DFT results

When gaseous RhCp(NH3) (name: ammine(cyclopentadienyl)rhodium) is calculated with ωB97M-V without VV10//ωB97X-D3(BJ) (remark: not checked against measurements), the isotropic static electronic polarizability is 15.4 Å^3.
When Bi single atom + 2 V_S (adjacent, both top layer) in free-standing 1H-MoS2 monolayer (adatom binding site reached from the lower side) is calculated with r2SCAN+rVV10 (remark: this method missed its lab check), the height relative to the layer mid-plane (negative below) is -4.08 Å.
We ran GGA-PBEsol on Mg2Cu3Si (P6_3/mmc) and found that its a-axis lattice constant is 4.9644 Å and its c is 7.796 Å. Experimentally, Mg2Cu3Si (P63/mmc) has a = 5.014, c = 7.889 Å (MgZn2 type (C14), low-temperature phase).
We ran RPBE on a Ge dangling bond (backed by two Si and one Ge) near the interface of SiO2 on relaxed Si0.5Ge0.5(001) (1.4 Å into the Si0.5Ge0.5 from interface 1, total charge 0, reaction: Ge• + H2 → Ge-H + H) (remark: one path at one site in one model; the released atom ends up bonded, not free; the same calculation in HSE06 missed its lab check) and found that its EIS − E(DB⁰) − E(H2, gas) is 0.55 eV, its ETS − E(DB⁰) − E(H2, gas) is 1.99 eV, its final-state energy relative to the isolated neutral dangling bond and gas-phase H2 is 1.02 eV and its energy of the separated products relative to the separated reactants is 1.79 eV.
When a near-interface C dangling bond with three Si back-bonds at SiO2/4H-SiC(11-20) (0.9 Å deep in the 4H-SiC, measured from interface 1) is calculated with HSE06 (remark: one site in one model), the spin-only total magnetic moment of the supercell, charge state 0 is 1 μB, the shortest bond length of the C atom, to Si, charge state 0 is 1.814 Å, the intrinsic atomic orbital (IAO) partial charge of C in charge state 0 is -0.86 e and the largest atomic Hirshfeld spin population, on C, charge state 0 is 0.60 μB.
We ran r²SCAN on an interstitial O2 molecule in amorphous In-Zn oxide (In:Zn = 2:1) (at a site beside a void where it rests at charge 0 as a triplet O2 molecule, with O bonded to Zn at 2.33 Å, and O bonded to Zn at 2.35 Å, Fermi level at the conduction band minimum, against O2 gas) (remark: a learned potential made the glass; not checked against measurements, and a related check on crystals missed; without dispersion; one site in one model) and found that its E^f (q = 0) is 0.77 eV.
We ran r2SCAN ΔSCF on the H interstitial in cubic boron monoarsenide (F-43m) (charge -1, atom: B with 1 H at 1.20 Å and 3 As at 2.02 Å, 1.2 Å from the defect) (remark: such values missed their lab check, which had only other elements) and found that its B 1s core-level shift relative to the perfect crystal is -1.30 eV, its initial-state B 1s binding-energy shift with respect to the pristine crystal is -1.42 eV and its final-state term of the B 1s CLS (referenced to the defect-free bulk) is 0.12 eV.
When the etch step (*O)2SiCl2 + HCl(g) + H2O(g) → (*O)SiCl3 + *OH + H2O(g) (HCl breaking the Si-O back bond, with H2O as the proton's relay; once the site has reacted with 1 HCl) on amorphous SiO2 with 4.1 OH per nm² (at the Si that starts bonded to O at 1.60, O at 1.61, Cl at 2.02 and Cl at 2.04 Å, whose 1.61 Å bond breaks, 1.45 nm² cell) is calculated with r2SCAN+rVV10 (remark: one patch of a glass that a learned potential made; one site of one small amorphous model; the surface is metastable, as it has a lower form), the outward dipole difference per cell, μ_final − μ_initial, between the surfaces after and before the step, with any gaseous product desorbed is 0.02 e Å.
We ran r2SCAN+rVV10 on a free-standing (111) slab of polar orthorhombic (Pca21) HfO2 with 8 cation layers (polarization along c, 1 OH⁻ adsorbed on the positive surface and 1 H⁺ on the negative surface per 45 Å² cell) (remark: not checked against measurements) and found that its expansion (+) or contraction (−) of the 7–8 cation layer spacing relative to bulk (numbering starts at the face the polarization points toward) is -0.4 %.
We ran r2SCAN-D4//ωB97X-D3(BJ) on the gas-phase dissociative ionization e⁻ + WOCl4(PMe3) → WOCl3(PMe3) + Cl⁺ + 2 e⁻ (remark: not checked against measurements) and found that its 0 K thermochemical limit for the reaction is 15.46 eV.
We ran B2GP-PLYP-D3(BJ)//ωB97X-D3(BJ) on the gas-phase dissociative ionization e⁻ + InBr3(py) → InBr2(py)⁺ + Br + 2 e⁻ (py: pyridine) (remark: not checked against measurements) and found that its 0 K thermochemical limit for the reaction is 9.78 eV.
We ran r2SCAN + T-matrix and Boltzmann transport on the N interstitial in 4H-carborundum (4H polytype, neutral, 1 unpaired electron, 1e20 defects/cm³) (remark: this method missed its lab check; leaves out scattering by the defect's spin or reorientation) and found that its lattice thermal conductivity perpendicular to the c axis at room temperature is 248 W/(m K) and its κL ∥ c at room temperature is 209 W/(m K).
We ran B2GP-PLYP-D3(BJ)//ωB97X-D3(BJ) on the gas-phase dissociative electron attachment e⁻ + PH(OH) → PH + OH⁻ (remark: not checked against measurements) and found that its 0 K thermochemical limit for the reaction is 2.01 eV.
We ran r²SCAN on Mg diffusing by the vacancy mechanism in titanium disilicide (Fddd) (substitutional on the Si site, paired with V_Si, lattice parameters a < b < c) (remark: not checked against measurements; activation energies built on it missed their lab check) and found that its 3D migration barrier is 1.11 eV and its highest transition-state energy among the impurity hops, referenced to the ground-state impurity–vacancy complex is 0.30 eV.
When gaseous RuMeCl3⁻ (doublet, anion of: trichloro(methyl)ruthenium) is calculated with ωB97X-D3(BJ) (remark: a ground state's spin is unsure), the internuclear separation R(Ru–C) is 1.994 Å, the shortest distance from the central ruthenium atom to a ligand chlorine atom is 2.248 Å, the longest center-to-ligand Ru–Cl distance is 2.309 Å, the smallest ∠(C–Ru–Cl) is 97 °, the widest C–Ru–Cl angle is 105 ° and the θ_min(Cl–Ru–Cl) is 101 °.
We ran DD-PBE0 on interstitial F in amorphous In-Ga-Zn oxide (In:Ga:Zn = 2:1:1) (mean over sites, Fermi level at the conduction band minimum, against ½F2) (remark: a learned potential made the glass; not checked against measurements) and found that its E^f (q = -1) is -3.34 eV.